* Se1 Si1 U1 [I4/mmm, tetragonal]: DFT (PBEsol) DOS within ~0.4 eV of E_F 1.684 states/eV per atom, DOS spin polarization near E_F 58.21 %, largest single-site spin moment (m_max) 1.381 μB
* LaIrGe [P63/mmc], (11-20) surface, 4.3 Å film: r²SCAN+SOC (remark: doubtful) work function Φ 3.25 eV
* C2 Sb1 Sn1 Zr4 [P6̄m2, hexagonal], (112̄0)-oriented surface, 8.4 Å film: MS0 (remark: doubtful: it includes the strain energy of another functional's geometry) surface formation energy 1.83 J/m²
* Mo3 S1 Se7 W1 [P3m1, trigonal], neutral point defect Seᵢ, 36-atom cell: HSE06 hybrid DFT calculated width of the largest electronic gap close to E_F 0.723 eV, calculated E_LUMO − E_HOMO 0.723 eV